{"compound": "Sn2PdAgCo4", "space_group": "R3m, no. 160", "method": "PET-OMat-S (machine-learned potential)", "remark": "without LO-TO splitting", "highest phonon wavenumber at q = 0 (without LO–TO splitting) [1/cm]": 198}
{"compound": "TlF", "space_group": "Fm-3m", "method": "r²SCAN", "remark": "without LO-TO splitting", "highest phonon wavenumber at q = 0 (without LO–TO splitting) [1/cm]": 63}